compound; space group; theory; remark; maximum local magnetic moment [Bohr magnetons]; spontaneous magnetization [T]; energy advantage of parallel spin alignment over the best alternative arrangement [meV per magnetic atom]
Tl2Ba5Fe5(SO4)12; P-1; r2SCAN+U; the magnetic order is undecided; 3.50; 0.05; 0.0